| Formula | Symmetry | System | Functional | Remark | Result |
|---|---|---|---|---|---|
| Fe₂Ge₃Sc₄Si | Cm, No. 8 | - | MACE-MPA-0 (machine-learned potential) | - | shear modulus (Hill average) 49.79 GPa; Young's modulus (Hill average) 126.4 GPa; highest zone-centre vibration of the computed cell 310.0 cm⁻¹; energy of mixing from FeSc2Si2 and FeSc2Ge2 in the Immm structure 10.36 meV/atom; Poisson's ratio (Hill average) 0.269; longitudinal speed of sound in a polycrystal 5.493 km/s |
| Cu3Al | P3m1 | - | DFT (PBEsol) | - | density of states within about 0.2 eV of the Fermi level 0.320 states/eV per atom |
| MgScNiCu | F-43m | (110) surface, 8.8 Å film | HSEsol | doubtful: it includes the strain energy of another functional's geometry | surface energy 1.38 J/m2 |
| IrGa2 | P-62m | neutral Ga vacancy (12-fold site), 27-atom cell | DFT (PBEsol) | - | density of states within about 0.4 eV of the Fermi level 0.335 states/eV per atom |